Simulation summary

crystal  symmetry  case  functional  remark  result  experiment
ordered GaSe$_{0.25}$S$_{0.75}$  P$\bar{6}$m2  Ge$_{\mathrm{Ga}}$ center (site 4 of 4), 1 of 24 replaced  rVV10  doubtful  net spin magnetisation per cell 0.250 Bohr magnetons; maximum local spin moment 0.039 Bohr magnetons  -
VIr3  Pm-3m  (311) surface, 3.4 Å film  DFT-r2SCAN  -  DOS within ~0.2 eV of E$_{F}$ 1.316 states/eV per atom  -
intermetallic Ca$_{6}$ZnAl(100) slab  I4/mmm  7.9-Å-thick slab  DFT-r2SCAN  -  surface formation energy 0.60 J/m2  -
intermetallic ScNbRuRh(110) slab  F$\bar{4}$3m  6.7-Å-thick slab  DFT-PBEsol  -  surface formation energy 1.99 J/m2  -
intermetallic Y$_{2}$IrGa$_{3}$  P6$_{3}$/mmc  -  MACE-MPA-0 (machine-learned potential)  -  minimum optical phonon frequency ω$_{min}$ at the Γ point (imaginary modes negative) 72.58 cm^-1  -
titanium germanide (Ti$_{5}$Ge$_{3}$)  P$\bar{3}$1m  Bi$_{\mathrm{Ge}}$ center, 1 of 18 replaced  AM05  doubtful: it includes the strain energy of another functional's geometry  substitution energy 1.93 eV  -
intermetallic FePt$_{2}$Ga(100) slab  I4/mmm  7.8-Å-thick slab  MACE-MPA-0 (machine-learned potential)  -  surface formation energy 1.51 J/m2  -
intermetallic W$_{2}$Ir$_{3}$Zn  P4/mmm  Cd$_{\mathrm{Zn}}$ center, 1 of 4 replaced  DFT-PBEsol  -  DOS within ~0.4 eV of E$_{F}$ 0.492 states/eV per atom  -
kesterite Cu2ZnGeS4  -  W_Ge, 1 in 4  DFT-r2SCAN  -  net spin magnetisation per cell 2 Bohr magnetons; maximum local spin moment 1.105 Bohr magnetons  -
intermetallic MgFe$_{2}$Pd$_{9}$  P4/mmm  Cr$_{\mathrm{Fe}}$ center, 1 of 8 replaced  DFT-r2SCAN  -  DOS within ~0.4 eV of E$_{F}$ 0.722 states/eV per atom; degree of spin polarisation around E$_{F}$ -20.96 %; net spin magnetisation per cell 35.95 Bohr magnetons; maximum local spin moment 3.473 Bohr magnetons  -
α-PbO2-type MgF$_{2}$(010) slab  -  11.1-Å-thick slab  TASK  doubtful: the result may have an error that comes from the set-up or the analysis  computed direct gap E$_{g}$,dir 9.073 eV  bulk MgF2 (P42/mnm): band gap = 12.0 eV
Au2AgSn  P4/mmm  -  vdW-DF-cx  -  DOS within ~0.4 eV of E$_{F}$ 0.299 states/eV per atom  -
intermetallic Cu$_{6}$Zn$_{6}$In  C2/m  V$_{\mathrm{Cu}}$ (q = 0) center (site 2 of 2), 26-atom simulation cell, with respect to the elemental phases  r2SCAN+SOC  doubtful: it includes the strain energy of another functional's geometry  ΔE$_{f}$ 0.95 eV  -
gold cobalt fluoride (AuCoF$_{6}$)  P$\bar{1}$  isolated sheet, 3 monolayers  r2SCAN+rVV10  -  cleavage energy 0.42 J/m2  -
tantalum tin platinum sulfide (TaSnPtS$_{6}$)  P1  -  SOGGA  doubtful: the cell's symmetry or starting geometry may have kept it from a lower structure  DOS within ~0.4 eV of E$_{F}$ 0.332 states/eV per atom  -
intermetallic Fe$_{2}$Pt  I4$_{1}$/amd  -  EV93  -  magnetic moment 1.98 μB per atom  -